monoclinic gallia, magnesium–beryllium complex (Mg_{Ga}–Be_{Ga}), energetically preferred configuration in each charge state / DD-r2SCAN (remark: not checked against measurements) / algebraically smallest eigenvalue of Pij, the elastic dipole tensor, in the 0 charge state (positive if the crystal expands) -1.9 eV / median of the three elastic dipole tensor eigenvalues for the defect with charge 0 (positive when the crystal tends to expand) 0.2 eV / largest principal value of the elastic dipole tensor in charge state 0 (positive for lattice expansion) 2.7 eV
wurtzite gallium mononitride, lithium–zinc complex (Li_{i}–Zn_{Ga}), energetically preferred configuration in each charge state / DFT (r2SCAN) (remark: not checked against measurements) / algebraically smallest eigenvalue of Pij, the elastic dipole tensor, in the 0 charge state (positive if the crystal expands) 6.4 eV / median of the three elastic dipole tensor eigenvalues for the defect with charge 0 (positive when the crystal tends to expand) 6.8 eV / largest principal value of the elastic dipole tensor in charge state 0 (positive for lattice expansion) 7.9 eV
baddeleyite-type hafnium dioxide, lithium–titanium complex (Li_{i}–Ti_{Hf}), energetically preferred configuration in each charge state / hybrid DFT (HSE06) (remark: the supercell may bias an open shell's anisotropy; not checked against measurements) / algebraically smallest eigenvalue of Pij, the elastic dipole tensor, in the -1 charge state with EF at the valence-band edge (positive if the crystal expands) -1.7 eV / P2 (principal elastic dipole components ordered P1 ≤ P2 ≤ P3, positive = expansive), q = -1, EF = E_VBM 1.2 eV / maximum principal elastic dipole, charge -1, EF − E_VBM = 0 (positive for expansion) 9.9 eV
monoclinic zirconium oxide, strontium–niobium complex (Sr_{Zr}–Nb_{Zr}), energetically preferred configuration in each charge state / DD-r2SCAN (remark: the pair may not be bound; the supercell may bias an open shell's anisotropy; not checked against measurements) / algebraically smallest eigenvalue of Pij, the elastic dipole tensor, in the -3 charge state with EF at the valence-band edge (positive if the crystal expands) 13.4 eV / P2 (principal elastic dipole components ordered P1 ≤ P2 ≤ P3, positive = expansive), q = -3, EF = E_VBM 19.2 eV / maximum principal elastic dipole, charge -3, EF − E_VBM = 0 (positive for expansion) 30.9 eV
rutile SnO2 [P42/mnm], Sb on Sn's site next to a vacancy of O, in its lowest form at each charge / DFT (r2SCAN) (remark: not checked against measurements) / algebraically smallest eigenvalue of Pij, the elastic dipole tensor, in the +1 charge state with EF at the valence-band edge (positive if the crystal expands) -3.1 eV / P2 (principal elastic dipole components ordered P1 ≤ P2 ≤ P3, positive = expansive), q = +1, EF = E_VBM -0.1 eV / maximum principal elastic dipole, charge +1, EF − E_VBM = 0 (positive for expansion) 5.8 eV
alpha-aluminium oxide [R-3c, #167], zinc–calcium complex (Zn_{Al}–Ca_{Al}), energetically preferred configuration in each charge state / DD-r2SCAN (remark: the supercell may bias an open shell's anisotropy; not checked against measurements) / algebraically smallest eigenvalue of Pij, the elastic dipole tensor, in the -1 charge state with EF at the valence-band edge (positive if the crystal expands) 18.7 eV / P2 (principal elastic dipole components ordered P1 ≤ P2 ≤ P3, positive = expansive), q = -1, EF = E_VBM 31.4 eV / maximum principal elastic dipole, charge -1, EF − E_VBM = 0 (positive for expansion) 39.5 eV
rutile GeO2 [P42/mnm], interstitial Br, in the lowest form on its migration path / DFT (PBEsol) (remark: not checked against measurements) / algebraically smallest eigenvalue of Pij, the elastic dipole tensor, in the +1 charge state with EF at the valence-band edge (positive if the crystal expands) 28.2 eV / P2 (principal elastic dipole components ordered P1 ≤ P2 ≤ P3, positive = expansive), q = +1, EF = E_VBM 37.7 eV / maximum principal elastic dipole, charge +1, EF − E_VBM = 0 (positive for expansion) 42.4 eV
zinc-blende boron monoarsenide, nickel dopant on a boron site (Ni_{B}), energetically preferred configuration in each charge state / hybrid DFT (HSE06) (remark: not checked against measurements) / algebraically smallest eigenvalue of Pij, the elastic dipole tensor, in the -2 charge state with EF at the valence-band edge (positive if the crystal expands) 5.4 eV / P2 (principal elastic dipole components ordered P1 ≤ P2 ≤ P3, positive = expansive), q = -2, EF = E_VBM 12.0 eV / maximum principal elastic dipole, charge -2, EF − E_VBM = 0 (positive for expansion) 12.0 eV
diamond cubic elemental silicon, lithium–gold complex (Li_{i}–Au_{Si}), energetically preferred configuration in each charge state / hybrid DFT (HSE06) (remark: the spin is unsure) / algebraically smallest eigenvalue of Pij, the elastic dipole tensor, in the 0 charge state (positive if the crystal expands) 2.8 eV / median of the three elastic dipole tensor eigenvalues for the defect with charge 0 (positive when the crystal tends to expand) 2.8 eV / largest principal value of the elastic dipole tensor in charge state 0 (positive for lattice expansion) 10.9 eV
low quartz (silicon(IV) oxide), hydrogen–tin complex (H_{i}–Sn_{Si}), energetically preferred configuration in each charge state / DFT (r2SCAN) (remark: not checked against measurements) / algebraically smallest eigenvalue of Pij, the elastic dipole tensor, in the +1 charge state with EF at the valence-band edge (positive if the crystal expands) -1.0 eV / P2 (principal elastic dipole components ordered P1 ≤ P2 ≤ P3, positive = expansive), q = +1, EF = E_VBM 2.1 eV / maximum principal elastic dipole, charge +1, EF − E_VBM = 0 (positive for expansion) 6.3 eV
rhombohedral LaAlO3 [R-3c], interstitial Ag, in the lowest form on its migration path / hybrid DFT (HSE06) (remark: rough, as the host's stress is far from linear; a rival form or path lies close; not checked against measurements) / algebraically smallest eigenvalue of Pij, the elastic dipole tensor, in the +1 charge state with EF at the valence-band edge (positive if the crystal expands) 23.6 eV / P2 (principal elastic dipole components ordered P1 ≤ P2 ≤ P3, positive = expansive), q = +1, EF = E_VBM 27.8 eV / maximum principal elastic dipole, charge +1, EF − E_VBM = 0 (positive for expansion) 38.3 eV
cubic gallium monophosphide, hydrogen–zinc complex (H_{i}–Zn_{Ga}), energetically preferred configuration in each charge state / hybrid DFT (HSE06) (remark: the pair may not be bound; not checked against measurements) / algebraically smallest eigenvalue of Pij, the elastic dipole tensor, in the -2 charge state with EF at the valence-band edge (positive if the crystal expands) 0.7 eV / P2 (principal elastic dipole components ordered P1 ≤ P2 ≤ P3, positive = expansive), q = -2, EF = E_VBM 2.4 eV / maximum principal elastic dipole, charge -2, EF − E_VBM = 0 (positive for expansion) 2.4 eV